Computed values

Formula, Symmetry, System, Functional, Remark, Result
Hf on Si's site near the interface of monoclinic HfO2(001) on amorphous SiO2, -, "at a depth of 1.6 Å in amorphous SiO2 from interface 2, 4-fold coordinated by O", r²SCAN, one site in one model; one charge is only metastable; includes a wider rearrangement of the stack; not converged with the cell's size; the same calculation in HSE06 missed its lab check, CTL (-1/-2) relative to the m-HfO2 VBM 4.89 eV
Ge-Ge bond oxidation of GeH(GeH3)(OH)-GeH3 (germanium cluster model) by H2O2 with F⁻ in aqueous solution, -, "+3 explicit H2O, [preassociated etchant] = 1 M, one-step oxidation", PBE0-D3(BJ)/SMD//B3LYP-D4, this method missed its lab check; the change with temperature is unreliable; ωB97M-V's barriers for Ge and SiGe are far above those from measured etch rates, common logarithm of the transition-state theory (TST) rate per bond per second with 1 molar pre-associated etchant at 80 °C -8.1
"AlN(0001) surface precovered with 3/4 ML NH2 and 1/4 ML NH3 atop Al, with 4.0 HCl per nm² then adsorbed", -, surface unit cell of 1.00 nm², r2SCAN+rVV10, the polar slab has an unscreened field, no. of broken back bonds (whole cell) 0
nitrided SiO2 layer on the basal faces of 4H-SiC, -, C atom (bonded to 4 Si at 1.88 to 1.91 Å; 2.8 Å from the defect's centre; 1.3 Å into the 4H-SiC from the interface at the Si face (0001) of 4H-SiC) at interstitial H (charge 0; spin moment 1 μB; 1.5 Å into the amorphous SiO2 from the interface at the Si face (0001) of 4H-SiC) in a stack, HSE06 ΔSCF, atoms' shifts narrowly missed their lab check; one small model of the interface; the mean of any spin-split line; includes a wider rearrangement of the stack; atoms move off their sites, "EB(C 1s, with defect) − EB(C 1s, same atom without defect) 1.48 eV"
m-ZrO2, -, "Ge–Ca defect pair (Ge_Zr–Ca_Zr), charge-state-specific ground-state geometry", HSE, not checked against measurements, "ΔEf (q = -2, EF = E_VBM) at a hydrostatic volume change ΔV/V0 = -1.5% 95 meV; ΔEf (q = -2, EF = E_VBM) at a hydrostatic volume change ΔV/V0 = +1.5% -69 meV; E_form(ε_biax = -2%) − E_form(ε_biax = 0), (001) plane, q = -2, EF = EV 106 meV; E_form(ε_biax = +2%) − E_form(ε_biax = 0), (001) plane, q = -2, EF = EV -111 meV; ΔEf (q = -2, EF = E_VBM) at -1% strain under uniaxial stress along [100] 100 meV; ΔEf (q = -2, EF = E_VBM) at +1% strain under uniaxial stress along [100] -96 meV"
reaction SiH3CH3* → CH3* + SiH3* on Ni/Si-terminated NiSi(111) precovered with 1.9 (EtCp) per nm², -, 1.54 nm² surface supercell, RPBE//rev-vdW-DF2, "the clean surface was searched harder than the layer; only an estimate, as no saddle converged; it binds differently on the clean surface; the clean surface's cell may differ in width", "transition-state energy relative to that on the clean surface, both referenced to the gas phase -0.16 eV"
clean Pd(111), -, "reaction MoCl5 → MoCl4* + Cl* (dissociative adsorption), surface cell area 1.05 nm²", transition-state theory on r2SCAN+rVV10, this method missed its lab check on barriers; r2SCAN+rVV10's magnetism here may be an artefact, "log k (base 10, s⁻¹) referenced to the adsorbed state, T = 100 °C 11.0; log k (base 10, s⁻¹) referenced to the adsorbed state, T = 200 °C 11.4; log k (base 10, s⁻¹) referenced to the adsorbed state, T = 300 °C 11.7; log k (base 10, s⁻¹) referenced to the adsorbed state, T = 400 °C 11.9"
a-InZnO (In:Zn = 1:1), -, "O atom (neighbours Zn at 1.97 Å (which has 4 O), Zn at 2.02 Å (4 O), In at 2.15 Å (5 O), In at 2.32 Å (5 O)), pristine, quenched model 5", HSE06 ΔSCF on r2SCAN geometries, not checked against measurements; a learned potential made the glass, ΔBE(O 1s) relative to the O mean in the defect-free film 0.16 eV
Ir_Ta defect 4.6 Å below the Ta(110) surface, -, -, BEEF-vdW on rescaled rev-vdW-DF2 geometries, the same calculation in rev-vdW-DF2 missed its lab check on pure metals, "substitution energy E_sub (Ir on the Ta site, elemental solid reference states) -1.83 eV"
Al, Fm-3m, "Zr on Al's site at the 1/2⟨110⟩ 60° dislocation, Burgers vector 1/2⟨110⟩, line along ⟨110⟩, glide plane (111), one defect per 8.5 Å of line", GGA-PBEsol, -, "nearest-neighbor distance of Zr in the bulk 2.85 Å; q_Löwdin(Zr), bulk 0.06 e"
Ta adatom on Rh(100), -, -, RPBE, "the same calculation in r2SCAN+rVV10 missed its lab check on barriers; the adatom is metastable, as it's lower once it enters or rearranges the surface", hopping diffusion barrier E_hop along the lowest-barrier direction 1.278 eV; activation barrier for atomic exchange between the adatom and the surface layer 1.009 eV
splitting of surface-bound CH3CH2I into surface-bound C2H5 and one I adatom on Ru(0001) with C6H5C2H5 preadsorbed at an areal density of 1.3 nm⁻², -, "1.59 nm² cell, PhEt: ethylbenzene", rev-vdW-DF2, this method missed its lab check on clean surfaces' barriers, "activation barrier relative to the adsorbed reactant 0.38 eV; Ea,rev (from separately adsorbed products) 1.85 eV"
a shorted capacitor of wurtzite Al0.67Sc0.33N (0001) between Mo(110) electrodes, -, "8 cation planes thick, ordered alloy with zigzag chains of the rarer cation, bcc Mo strained to fit the film, abrupt single-domain model, with Al in place of all the outermost cations at its top interface, polarized away from the top interface, at the interface that the polarization points toward", r2SCAN+rVV10, not checked against measurements, number of contacts per unit area between film N and electrode Mo atoms 1.2 per nm²; shortest N(film)–Mo(electrode) distance 2.61 Å; interatomic distance averaged over N(film)···Mo(electrode) contacts 2.61 Å; number of contacts per unit area between film Al and electrode Mo atoms 14.5 per nm²; shortest Al(film)–Mo(electrode) distance 2.76 Å; interatomic distance averaged over Al(film)···Mo(electrode) contacts 2.91 Å
bare RuAl(110), -, "C atom (bonded to H and 2 C, and to Ru of the surface; one of 5 alike) of intact adsorbed NiCp2, coverage 1.00 per nm²", r2SCAN ΔSCF on r2SCAN+rVV10 geometries, "not checked against measurements; partly dissociated, with a bond stretched by over 18%", "EB(C 1s) + Φ(adsorbate-free surface) − EB(C 1s of C bonded to 4 H in gas-phase CH4) -2.13 eV; initial-state C 1s binding energy shift (vs. C bound to 4 H in gaseous CH4, work function of the adsorbate-free surface added) 2.00 eV; final-state (FS) term of the C 1s CLS (ref. C bound to 4 H in CH4 gas, adsorbate-free surface WF added) -4.13 eV"
hydroxylated (0001) surface of wurtzite ZnO with 5.6 bridging OH groups per nm², -, "surface O atom (bonded to H and 2 Zn; accepting an H bond from O; 0.2 Å above the adsorbate-free surface's top heavy atom) beside the adsorbed product of the step O-ZnEt* + H2O2 → O-Zn(OEt)* + H2O (earlier: ZnEt2 binds at O-H and loses Et as C2H6), surface concentration Γ = 0.92 nm⁻²", r2SCAN ΔSCF on r2SCAN+rVV10 geometries, "its lab check passed, but had no case like this; the slab has an unscreened polarization field; the slab's own field lowers the top's lines by roughly 0.2 eV against the substrate's; the product may have lower forms", "O 1s core ionization energy (relative to the vacuum level of the surface with no adsorbate, calibrated using one experimental peak) 534.52 eV; ΔBE(O 1s) vs. the substrate peak 1.24 eV; initial-state part of BE(O 1s) − BE(substrate O 1s) 0.18 eV"
"perovskite CaTiO3:Na,Nb (1 Na_Ca + 1 Nb_Ti per 8 f.u.)", -, "one SQS realization, zero-stress geometry, s.g. P1", DD-PBE0 on r2SCAN+rVV10 geometries, not checked against measurements, computed band gap 3.93 eV
α-Al2O3, -, "Fe dopant on an Al site (Fe_Al), defect charge +1, spin moment 2 μB, concentration 1·10²⁰ cm⁻³, RTA solution at T = 300 K, neglecting scattering by free electrons and holes", r2SCAN + T-matrix and Boltzmann transport, this method missed its lab check on dopants that give free carriers; the defect's scattering is probably a little low; leaves out scattering by the defect's spin or reorientation; the change in the bonds probably reaches beyond the atoms calculated, frequency below which phonons carry 50% of the heat 4.6 THz; phonon mean free path Λ corresponding to a normalized cumulative thermal conductivity of 50% 58 nm
amorphous SiO2 with 4.1 OH per nm², -, "gain peak (mostly the O-H stretch of weakly hydrogen-bonded OH bonded to Si) in the infrared difference spectrum (after less before, reacting groups only, field normal to the surface, 20 cm-1 line width) of the step O-H* + (O)2Hf(C5H5)(NMe2)* → (O)3Hf(C5H5)* + HNMe2 (earlier: HfCp(NMe2)3 binds at O-H and loses NMe2 as HNMe2, then the grafted group loses NMe2 as HNMe2 to another O-H), 1.5 nm² cell", r2SCAN+rVV10, "such values missed their lab check in r2SCAN+rVV10; one small patch, and a learned potential made the glass; the product may have lower forms", harmonic frequency 3803 1/cm
cubic BN(100) surface, #216, "18.0 Å thick slab, stepped cut, 5.11 × 5.11 Å surface cell", r²SCAN, may depend on the slab's thickness; may be a surface state, ionization potential (IP) of the highest occupied state 6.35 eV
In_4 cluster on the clean distorted cubic TaN(100) surface, -, "lowest total energy among the structures sampled, no cluster-surface reaction", RPBE, "the same calculation in r2SCAN+rVV10 missed its lab check; a soft, vacancy-free slab, unlike the real crystal", "Eb/n relative to isolated adatoms (positive = attractive) 0.23 eV; energy required to detach a single atom from the cluster onto the bare surface as an isolated adatom 0.27 eV; per-atom atomisation energy of the adsorbed cluster into gas-phase atoms, leaving the clean slab 1.87 eV; fragmentation energy into adsorbed clusters of 2 and 2 atoms 0.14 eV"
gaseous NiMe2(tmeda), -, name: dimethyl(tetramethylethylenediamine)nickel, ωB97M-V without VV10//ωB97X-D3(BJ), not checked against measurements, orientationally averaged static electronic polarizability 22.1 Å3
H filling a single Ni vacancy 0.7 Å beneath the δ-Ni2Si(100) surface with Ni termination, -, "b < a < c, H at a side of the vacated site, vacancy formation included", r2SCAN+rVV10 on rescaled rev-vdW-DF2 geometries, the same calculation in rev-vdW-DF2 missed its lab check on pure metals; the clean slab may be magnetic, H-for-Ni substitution energy vs. ½ H2(g) and ferromagnetic bulk Ni 0.57 eV
monoclinic HfO2, -, "N–Ta defect pair (N_i–Ta_Hf), charge +1, spin 1/2, about C1 symmetry, nucleus: O with 4 Hf at 2.13 to 2.29 Å, 2.79 Å from the atom with the most spin", HSE, this charge is never the stable one, isotropic part of the ¹⁷O hyperfine tensor -5.28 MHz; ¹⁷O dipolar hyperfine coupling T (A∥ = a_iso + 2T) -2.09 MHz; quadrupolar coupling constant χ of oxygen-17 -0.81 MHz; electric field gradient asymmetry parameter 0.55; net unpaired spin inside the atomic Voronoi polyhedron 0.011 electrons; integrated s spin density inside the atomic PAW sphere 0.001 electrons
Al adatom on Nb(100), -, -, GGA-PBEsol, the same calculation in r2SCAN+rVV10 missed its lab check on metal adatoms, "Ead, free-atom reference (negative for exothermic adsorption) -4.541 eV"